* GaN, Zr migration by the vacancy mechanism, wurtzite, on Ga's site, paired with a vacancy of Ga, charge -2: r2SCAN (remark: this method missed its lab check) migration barrier (in all three dimensions) 2.61 eV
* BN (boron nitride), Ag hopping between interstitial positions, zinc-blende, charge state 0, unpaired electrons: 1: RPA+ on HSE06's orbitals (remark: The program warned of lost_moment; this method missed its lab check) migration barrier (in all three dimensions) 2.78 eV
* Al2O3 (aluminium oxide), As hopping between interstitial positions, corundum, charge state -1: RPA+ on r2SCAN's orbitals (remark: this method missed its lab check) migration barrier (in all three dimensions) 1.41 eV
* Si (elemental silicon), As hopping between interstitial positions, charge state +1: RPA+ on HSE06's orbitals (remark: In r2SCAN a form with the displaced host atom further from the guest, or the host further rearranged, lies up to 0.1 eV below the lowest compact form; In this method r2SCAN's two structures are level within 0.03 eV, so they probably aren't its own minimum and saddle, and its own barrier may be higher) migration barrier (in all three dimensions) 0.00 eV
* Si3N4, P migration by the interstitial mechanism, β-phase, charge -1: RPA+ on r2SCAN's orbitals (remark: this method missed its lab check) migration barrier (along [0 0 1]) 0.64 eV
* BeO (beryllia), Cu hopping between interstitial positions, wurtzite, charge state 0, unpaired electrons: 1: RPA+ on r2SCAN's orbitals (remark: The program warned of lost_moment; this method missed its lab check) migration barrier (within the (0 0 1) plane) 0.75 eV
* SiC (carborundum), Li hopping between interstitial positions, 4H, charge state +1: r2SCAN (remark: this method missed its lab check) migration barrier (within the (0 0 1) plane) 2.01 eV
* Sc2O3 (scandium(III) oxide) (Ia-3, #206), K hopping between interstitial positions, bixbyite, charge state +1: HSE06 migration barrier (in all three dimensions) 1.92 eV
* HfO2 (Pca21), Mn migration by the interstitial mechanism, polar orthorhombic, charge +3, unpaired electrons: 4: HSE06 (remark: r2SCAN's barrier changed by +0.44 eV from the smaller supercell to the larger, so it may not be converged in the cell's size) migration barrier (along [0 0 1]) 2.36 eV
* TiO2 (titania), O-vacancy-assisted migration of O-site C, rutile, charge state 0: RPA+ on HSE06's orbitals (remark: The test that the top is a first-order saddle didn't settle; In earlier runs, with structures that HSE06 relaxed itself, its barrier was 1.49 eV, so r2SCAN's may not suit this or the later methods; this method missed its lab check) migration barrier (in all three dimensions) 1.61 eV
* LaAlO3 (lanthanum aluminum oxide), Cl hopping between interstitial positions, rhombohedral, charge state -1: r2SCAN (remark: The lowest form's or the saddle's largest moves, in the smaller cell and then in HSE06, add up to over 0.8 Å, so HSE06's value is less sure; this method missed its lab check) migration barrier (in all three dimensions) 1.05 eV
* Ge (germanium), As hopping between interstitial positions, charge state +1: r2SCAN migration barrier (in all three dimensions) 0.20 eV